DFT results

compound	space group	functional	E_form [eV/atom]
ZnAgMgSr	R3m, No. 160	DFT-PBEsol	-0.19